Computed values

[DFT (r2SCAN)] YRh2Ge (P63/mmc): minimum rhodium–germanium bond distance d_min = 2.47 Å, minimum yttrium–rhodium bond distance d_min = 3.03 Å, minimum yttrium–germanium bond distance d_min = 3.20 Å
[r2SCAN+U] Fr2PuO4 (I4/mmm): minimum plutonium–oxygen bond distance d_min = 1.87 Å, minimum francium–oxygen bond distance d_min = 3.17 Å
[r2SCAN+rVV10] C11H10ClCuN3O2 (P-1): minimum nitrogen–hydrogen bond distance d_min = 1.03 Å, minimum carbon–hydrogen bond distance d_min = 1.08 Å, minimum carbon–oxygen bond distance d_min = 1.26 Å, minimum carbon–nitrogen bond distance d_min = 1.34 Å, minimum copper–nitrogen bond distance d_min = 1.95 Å, minimum hydrogen–chlorine bond distance d_min = 2.15 Å
[DFT (r2SCAN)] Ba2CuReO6 (R-3m): minimum rhenium–oxygen bond distance d_min = 1.89 Å, minimum copper–oxygen bond distance d_min = 1.94 Å, minimum barium–oxygen bond distance d_min = 2.79 Å
[DFT (r2SCAN)] Mg4Ni3In8 (P-4m2): minimum nickel–indium bond distance d_min = 2.57 Å, minimum magnesium–nickel bond distance d_min = 2.71 Å, minimum In–In interatomic distance = 3.09 Å
[r2SCAN+rVV10] Ba2GaAmSe5 (P-1): minimum gallium–selenium bond distance d_min = 2.35 Å, minimum americium–selenium bond distance d_min = 2.87 Å, minimum barium–selenium bond distance d_min = 3.24 Å
[DFT (r2SCAN)] HfTiAg (P4/nmm): minimum Ti–Ti interatomic distance = 2.74 Å, minimum Ag–Ag interatomic distance = 2.88 Å, minimum hafnium–silver bond distance d_min = 2.91 Å
[DFT (r2SCAN)] Sr2ZnIn8 (P4/mmm): minimum zinc–indium bond distance d_min = 2.88 Å, minimum In–In interatomic distance = 3.04 Å, minimum strontium–indium bond distance d_min = 3.35 Å
[r2SCAN+rVV10] Cs3Ba2PaS6 (C2/m): minimum protactinium–sulfur bond distance d_min = 2.68 Å, minimum barium–sulfur bond distance d_min = 3.14 Å, minimum cesium–sulfur bond distance d_min = 3.44 Å
[DFT (r2SCAN)] K3Cr2VSe6 (C2/m): minimum chromium–selenium bond distance d_min = 2.59 Å, minimum vanadium–selenium bond distance d_min = 2.61 Å, minimum potassium–selenium bond distance d_min = 3.23 Å
[DFT (r2SCAN)] V2O5 (Fdd2): minimum vanadium–oxygen bond distance d_min = 1.57 Å
[DFT (r2SCAN)] Zr6RhIn2 (P-62m): minimum zirconium–rhodium bond distance d_min = 2.68 Å, minimum zirconium–indium bond distance d_min = 3.04 Å
[r2SCAN+rVV10] RbBa2NpS5 (Immm): minimum neptunium–sulfur bond distance d_min = 2.57 Å, minimum barium–sulfur bond distance d_min = 3.09 Å, minimum rubidium–sulfur bond distance d_min = 3.76 Å
[DFT (r2SCAN)] MgZrMo3O12 (Pna21): minimum molybdenum–oxygen bond distance d_min = 1.73 Å, minimum magnesium–oxygen bond distance d_min = 2.05 Å, minimum zirconium–oxygen bond distance d_min = 2.05 Å
[r2SCAN+rVV10] C16H12CdN6S4 (P21/c): minimum nitrogen–hydrogen bond distance d_min = 1.03 Å, minimum carbon–hydrogen bond distance d_min = 1.08 Å, minimum carbon–nitrogen bond distance d_min = 1.17 Å, minimum C–C interatomic distance = 1.35 Å, minimum carbon–sulfur bond distance d_min = 1.63 Å, minimum cadmium–nitrogen bond distance d_min = 2.30 Å
[DFT (r2SCAN)] V2W4Al3C3 (C2/c): minimum vanadium–carbon bond distance d_min = 2.03 Å, minimum tungsten–carbon bond distance d_min = 2.09 Å, minimum tungsten–aluminum bond distance d_min = 2.75 Å
[DFT (r2SCAN)] Ba2Pt5Si4 (C2/m): minimum platinum–silicon bond distance d_min = 2.35 Å, minimum barium–silicon bond distance d_min = 3.27 Å
[DFT (r2SCAN)] Cs2Pd(N3)4 (P21/c): minimum N–N interatomic distance = 1.16 Å, minimum palladium–nitrogen bond distance d_min = 2.03 Å, minimum cesium–nitrogen bond distance d_min = 3.25 Å
[DFT (r2SCAN)] Y3Mg2Au3Sn (Amm2): minimum magnesium–gold bond distance d_min = 2.75 Å, minimum gold–tin bond distance d_min = 2.93 Å, minimum yttrium–gold bond distance d_min = 2.99 Å
[r2SCAN+rVV10] La10Bi3Te3 (P-62m): minimum lanthanum–tellurium bond distance d_min = 3.24 Å, minimum lanthanum–bismuth bond distance d_min = 3.26 Å, minimum La–La interatomic distance = 3.27 Å
[DFT (r2SCAN)] La5RuSi2 (Pbam): minimum lanthanum–ruthenium bond distance d_min = 2.71 Å, minimum lanthanum–silicon bond distance d_min = 3.17 Å
[DFT (r2SCAN)] ordered Rb1.5K0.5MgSn (Pm): minimum magnesium–tin bond distance d_min = 2.78 Å, minimum potassium–tin bond distance d_min = 3.84 Å, minimum rubidium–potassium bond distance d_min = 3.87 Å, minimum Rb–Rb interatomic distance = 3.87 Å
[DFT (r2SCAN)] BaCuCrSe3 (P21/m): minimum copper–selenium bond distance d_min = 2.45 Å, minimum chromium–selenium bond distance d_min = 2.54 Å, minimum barium–selenium bond distance d_min = 3.27 Å
[DFT (r2SCAN)] YPt3Sn (I4mm): minimum platinum–tin bond distance d_min = 2.55 Å, minimum yttrium–platinum bond distance d_min = 2.93 Å